Calculated properties

According to optB88-vdW, Ge<sub>6</sub>S<sub>2</sub>SeTe<sub>3</sub> (C2/m) has a theoretical energy gap of 0.3 eV.